Formula	Space group	System	Theory	Longitudinal stiffness coefficient C_nnnn along the plane normal n [GPa]
TiSi₂	No. 63	brittle cleavage parallel to the (011) crystallographic plane, C49 structure, a < c < b, corrugated cleavage plane with the two sides interlocking by 0.40 Å, Si-terminated on both sides	DFT-r2SCAN	326